DFT results

r2SCAN meta-GGA run on Na2O2 (sodium oxide) (Cmce, No. 64), (111) surface plane finished: VBM depth below vacuum = 2.90 eV
r2SCAN meta-GGA run on beta-HgB4O7, (110) surface plane finished: VBM depth below vacuum = 7.26 eV
r2SCAN+rVV10 run on MoPo2 (P63/mmc, No. 194), (0001) surface plane finished: VBM depth below vacuum = 4.48 eV
r2SCAN+D4 run on HfMo6S14Cl12 (R-3m, No. 166), (11-20) surface plane finished: VBM depth below vacuum = 6.77 eV
r2SCAN+rVV10 run on TlSbO3 (P6322, No. 182), (0001) surface plane finished: VBM depth below vacuum = 5.54 eV
r2SCAN meta-GGA run on TiSnO3 (R3m), (11-20) surface finished: VBM depth below vacuum = 4.61 eV
r2SCAN+rVV10 run on CaO2 (Pa-3), (100) surface finished: VBM depth below vacuum = 4.28 eV
r2SCAN meta-GGA run on TlCuZn14S16 (thallium copper zinc sulfide) (I-42m, No. 121), (110) surface plane finished: VBM depth below vacuum = 5.69 eV
r2SCAN+rVV10 run on Na2SnS3 (C2/m), (10-1) surface finished: VBM depth below vacuum = 5.60 eV
r2SCAN meta-GGA run on Ba3W2O9 (barium tungsten oxide) (R-3c, No. 167), (01-12) surface plane finished: VBM depth below vacuum = 6.31 eV
r2SCAN meta-GGA run on CuCdGaS3 (copper cadmium gallium sulfide) (Cm, No. 8), (010) surface plane finished: VBM depth below vacuum = 5.36 eV
r2SCAN+rVV10 run on Ca(PF6)2 (P-4m2), (001) surface finished: VBM depth below vacuum = 10.85 eV
r2SCAN+U run on Bi2NiO4 (bismuth nickel oxide) (P4/ncc, No. 130), (001) surface plane, nonmagnetic calculation finished: VBM depth below vacuum = 4.99 eV
r2SCAN meta-GGA run on Mg6SeS5 (C2/m), (131) surface finished: VBM depth below vacuum = 5.72 eV
r2SCAN+rVV10 run on Ra(NO3)2 (P21/m, No. 11), (001) surface plane finished: VBM depth below vacuum = 7.27 eV
r2SCAN meta-GGA run on CaNbO3 (calcium niobium oxide) (P-1, No. 2), (011) surface plane finished: VBM depth below vacuum = 3.03 eV
r2SCAN meta-GGA run on LaTiTaO6 (lanthanum titanium tantalum oxide) (P-31m, No. 162), (10-12) surface plane finished: VBM depth below vacuum = 6.81 eV
r2SCAN+rVV10 run on CuHg2AlTe4 (Pmn21), (110) surface finished: VBM depth below vacuum = 5.09 eV
r2SCAN+U+rVV10 run on VO[BO2(OH)2] (P-1, No. 2), (001) surface plane finished: VBM depth below vacuum = 6.97 eV
r2SCAN meta-GGA run on Ba4Al5SiAsO12 (I-4, No. 82), (100) surface plane finished: VBM depth below vacuum = 2.76 eV
r2SCAN meta-GGA run on Sr4Ag2O5 (strontium silver oxide) (C2/m, No. 12), (310) surface plane finished: VBM depth below vacuum = 3.79 eV
r2SCAN+rVV10 run on KGaTe2 (potassium gallium telluride) (I4/mcm, No. 140), (110) surface plane finished: VBM depth below vacuum = 3.26 eV
r2SCAN meta-GGA run on ThB4O8 (Pnma, No. 62), (100) surface plane finished: VBM depth below vacuum = 6.37 eV
r2SCAN meta-GGA run on TiSi2N4 (R-3, No. 148), (11-20) surface plane finished: VBM depth below vacuum = 6.19 eV